First-principles data

Interstitial Zn in Al2MgO4 spinel was studied in r2SCAN with HSE06 band edges (remark: a lower state may be missing; such peaks were too low in GaN), where its free-to-bound emission peak (radiative hole capture, initial q = 0) equals 4.03 eV.

Within r2SCAN+rVV10 with HSE06 band edges, Re on As's site in monoclinic As2Se3 in P21/c (on the 4e site with 3 Se neighbours at a mean 2.43 Å) (remark: a lower state may be missing; such peaks were too low in GaN) is found to have a free-to-bound emission peak (radiative hole capture, initial q = -1) of 0.90 eV.

Hf at the In position in ordered In0.5Al0.5P in P-4m2, #115 was studied in r2SCAN with HSE06 band edges + a polaron self-interaction correction (remark: such peaks were too low in GaN; this method missed its lab check on levels), where its free-to-bound emission peak (radiative hole capture, initial q = 0) equals 1.54 eV.

Within r2SCAN with HSE06 band edges, Se at the O position in ZrPbO3 in Pbam, #55 (4f site with 2 Zr neighbours at a mean 2.05 Å) (remark: an unsure finite-size correction; a lower state may be missing; such peaks were too low in GaN) is found to have a vertical emission energy for radiative electron capture by the +6 state of 1.63 eV.

Within r2SCAN with HSE06 band edges + a polaron self-interaction correction, Ga at the C position in Si2CN4 in Aea2, #41 (remark: such peaks were too low in GaN; this method missed its lab check on levels) is found to have a vertical emission energy for radiative electron capture by the 0 state of 2.86 eV.

Ca at the Al position in ordered Sc0.125Al0.875N in Cm, #8 (alloy with ordered site occupancy, 2a crystallographic site with 4 adjacent nitrogen atoms, 1.91 Å away on average) was studied in r2SCAN with HSE06 band edges + a polaron self-interaction correction (remark: such peaks were too low in GaN; this method missed its lab check on levels), where its vertical emission energy for radiative electron capture by the 0 state equals 3.30 eV.

Se at the O position in ordered inverse spinel SnZn2O4 in P4122, #91 (at the 8d position surrounded by 3 Zn and 1 Sn atoms at 2.04 Å on average) was studied in r2SCAN with HSE06 band edges (remark: such peaks were too low in GaN), where its vertical emission energy for radiative electron capture by the +1 state equals 1.15 eV.

Ce at the Pb position in tetragonal perovskite TiPbO3 was studied in r2SCAN with HSE06 band edges (remark: such peaks were too low in GaN; not checked against measurements), where its vertical emission energy for radiative electron capture by the +2 state equals 1.18 eV.